DFT results

Crystal & Space group & Theory & Result \\
\hline
Eu1 K1 O4 P1 & Pnma, no. 62 & DFT-r2SCAN & quadrupole coupling size (Eu) 236 MHz; highest NQR line (Eu) 63.6 MHz; field gradient Vzz (P) -0.45 ×10²¹ V/m²; field gradient's asymmetry (P) 0.54 \\
Ba3 Co1 N2 O1 & P4/mmm, no. 123 & DFT-r2SCAN & quadrupole coupling size (O) 0.914 MHz; highest NQR line (O) 0.274 MHz; field gradient Vzz (N) -2.42 ×10²¹ V/m²; field gradient's asymmetry (N) 0.02; quadrupole coupling size (N) 1.20 MHz; highest NQR line (N) 0.905 MHz \\
C$_{15}$H$_{19}$NO$_2$S & P-1, no. 2 & r2SCAN+rVV10 & quadrupole coupling size (S) 3.55 MHz; highest NQR line (S) 1.85 MHz \\
Co2 Mg1 Sn4 & R-3m, no. 166 & DFT-r2SCAN & quadrupole coupling size (Co) 17.8 MHz; highest NQR line (Co) 3.81 MHz \\